Calculated properties

Compound	Space group	Theory	Remark	Heat of formation [eV per atom]
TaW3GeSi7	P4mm	SCAN	doubtful: it includes the strain energy of another functional's geometry	-0.24
tetragonal Ru5Ti4Si	P4/mmm, #123	r2SCAN	-	-0.83
MoNbSe4	Pmma	MACE-MPA-0 (machine-learned potential)	doubtful: it includes the strain energy of another functional's geometry	-0.74
Pt2Co3Cu3	C222	HSE06	doubtful: the cell isn't fully relaxed	-0.24